The reaction Si2H6(g) → Si2H5* + H* (dissociative adsorption) at two bonded surface atoms (bare Ge and bare Ge) on otherwise H-terminated Si(110) (1.25 nm² surface cell) was studied in transition-state theory on HSE06-D3(BJ)//r2SCAN+rVV10 (remark: r2SCAN+rVV10 missed its lab check on barriers), where its log10(k/s⁻¹) from the adsorbed state at 800 °C equals 8.9 and its log10(k/s⁻¹) from the adsorbed state at 1000 °C equals 9.4.

The reaction PH3(g) → PH2* + H* (dissociative adsorption) at neighbouring atoms of two dimers in one row (bare Si and bare Si) on bare silicon (001) wafer surface, 2×1 reconstructed (2.36 nm² surface cell) was studied in transition-state theory on rev-vdW-DF2//r2SCAN+rVV10 (remark: r2SCAN+rVV10 missed its lab check on barriers; the path was followed in a higher electronic state), where its log10(k/s⁻¹) from the adsorbed state at 400 °C equals 10.1, its log10(k/s⁻¹) from the adsorbed state at 600 °C equals 10.6, its log10(k/s⁻¹) from the adsorbed state at 800 °C equals 11.0 and its log10(k/s⁻¹) from the adsorbed state at 1000 °C equals 11.3.

Within transition-state theory on HSE06-D3(BJ)//r2SCAN+rVV10, the etch step (*O)2(*S)SiF + HF(g) + HF(g) → (*O)(*S)SiF2 + *OH + HF(g) (HF breaking the Si-O back bond, with a second HF as the proton's relay; S in place of one of the site's O neighbours) on α-cristobalite SiO2(101) with 4.9 single silanols per nm² (1.63 nm² cell) (remark: r2SCAN+rVV10 missed its lab check on barriers; a higher saddle may lie on the way) is found to have a log10(k/s⁻¹) from the adsorbed state at 25 °C of -17.5, a log10(k/s⁻¹) from the adsorbed state at 250 °C of -5.0 and a log10(k/s⁻¹) from the adsorbed state at 600 °C of 1.6.